gaseous Cu(NH2)(acac), name: (acetylacetonato)(amido)copper; ωB97M-V//ωB97X-D3(BJ); Cu 3d character of the excess-electron orbital in the relaxed anion: 51 %; N 2p character of the excess-electron orbital in the relaxed anion: 27 %; Cu 4s character of the excess-electron orbital in the relaxed anion: 12 %; O 2p character of the excess-electron orbital in the relaxed anion: 5 %; r_rms of the extra electron's orbital in the relaxed anion: 1.6 Å